Computed values

tetragonal In2SeS2 (I41md, no. 109) by DD-r²SCANH with spin-orbit coupling -> theoretical energy gap 3.45 eV
monoclinic Ga5Li3N6 (Cm, no. 8) by HSE06 hybrid DFT -> theoretical energy gap 2.81 eV